DFT results

## Co4Ni4CuRu5 (Pm)
r²SCAN results
remark: doubtful
E_form: 0.19 eV per atom

## CaTiIr2Ge (I-4m2)
GGA-PBEsol results
mean density of states in a window of roughly ±0.2 eV centred on EF: 0.672 states/eV per atom
GH: 34.25 GPa
Young's modulus (Voigt–Reuss–Hill average): 95.16 GPa
C11: 159.0 GPa
C12: 122.2 GPa
C13: 129.0 GPa

## Nb6MoCr (I4/mmm), (100) surface, 4.5 Å film
GGA-PBEsol results
remark: doubtful
mean density of states in a window of roughly ±0.2 eV centred on EF: 1.393 states/eV per atom

## ordered Mg0.25Cd0.25Zn0.5Te0.375Se0.625 (Pm)
HSE results
mean atomic volume: 27.7 Å3/atom

## ScGeO(100) slab (P4/nmm), 5.5 Å thick
r²SCAN results
remark: doubtful
mean density of states in a window of roughly ±0.2 eV centred on EF: 0.232 states/eV per atom

## BaV2P4O14 (P-1)
r²SCANh results
remark: doubtful
theoretical widest band gap in the vicinity of the Fermi level: 2.327 eV

## Nb2Sn3(001) slab (Cmce), 7.1 Å thick
HSE results
remark: doubtful: it includes the strain energy of another functional's geometry
E_surf: 1.48 J m-2

## Fe13Co3 (P4/mmm)
HSE results
E_form: -0.15 eV per atom

## NaBGeO4 (I-4)
LAK results
remark: doubtful: it includes the strain energy of another functional's geometry
E_form: -2.22 eV per atom

## SrAuBi (P63/mmc), neutral Sr monovacancy (V_{Sr}), 24-atom host supercell, chemical potentials taken from the elemental phases
rMS-RPBEl results
formation enthalpy: 3.15 eV

## YCu3Ga2 (Cmmm), substitutional Zn impurity at the Cu site (Zn_{Cu}) (8-fold site), site fraction 1/18
r²SCAN results
energy of substitution: -0.12 eV

## Nb2CoSi2(010) slab (C2/m), 7.3 Å thick
SG4 results
mean density of states in a window of roughly ±0.2 eV centred on EF: 0.893 states/eV per atom